First-principles data

crystal	space group	case	theory	remark	result	measured
SnHfS3	Pnma	(010) surface, 5.5 Å film	LDA	doubtful: it includes the strain energy of another functional's geometry	surface energy γ 0.9 J/m²	-
GaInAsSb	Pmm2, #25	-	LDA	doubtful: it includes the strain energy of another functional's geometry	formation energy per atom -0.1 eV atom⁻¹	-
ScLuB<sub>2</sub>O<sub>6</sub>	R-3, #148	Ca<sub>Lu</sub> defect, 1/4 substitution	mBJ	-	computed widest gap in the density of states around E<sub>F</sub> 5.428 eV; computed energy separation between the highest filled and lowest empty states 0.000 eV	-
RbFeS2	C2/c	(001) surface, 9.5 Å film	PBEsol	-	max. atomic spin moment m<sub>s</sub> 1.997 μ_B	-
ZnGeSn2O6	R3	-	MACE-MPA-0 (machine-learned potential)	-	G<sub>H</sub> 46.58 GPa; Hill-averaged Young's modulus 125.4 GPa; elastic stiffness coefficient c<sub>11</sub> 210.7 GPa; elastic stiffness coefficient c<sub>12</sub> 136.2 GPa; elastic stiffness coefficient c<sub>13</sub> 87.86 GPa; elastic stiffness coefficient c<sub>33</sub> 189.5 GPa	-
TaSTe	P-6m2, #187	-	LDA	doubtful	density of states within about 0.4 eV of the Fermi energy 0.818 states/eV per atom	-
(110) Co<sub>2</sub>FeMn surface	P4mm, #99	3.4 Å thick film	PBEsol	-	vacuum work function 4.7 eV	-
(001) NaCl-type HfC surface	-	9.3 Å thick film	r²SCAN+SOC	-	surface energy γ 1.9 J/m²	HfC (phase not stated): mean surface energy = 2.13 J/m² (1723 K, multiphase equilibrium)
wurtzite SiGe	P63mc	(10-10) surface, 6.8 Å film, hydrogen-capped	PBE	-	conduction band minimum below the vacuum level 3.5 eV	-
(100) SnMnGe surface	P4/nmm, #129	6.5 Å thick film	WC	not the ground state	net magnetic moment μ 0.9 μB per atom	-
zinc-blende CdTe	F-43m	neutral Cd-on-Te antisite, 32-atom cell, Te-rich	r2SCAN	doubtful	formation energy 4.7 eV	-
(001) FeB-type NiY surface	-	13.5 Å thick film	r2SCAN	doubtful: the k-mesh, or the interpolation on it, may be too coarse	density of states within about 0.2 eV of the Fermi energy 0.626 states/eV per atom	-